Calculated properties

Crystal, Symmetry, Theory, Computed smallest valence-to-conduction band gap at the same k-point [eV]
IrMgRuTa, F-43m, hybrid DFT (HSE06), 0.442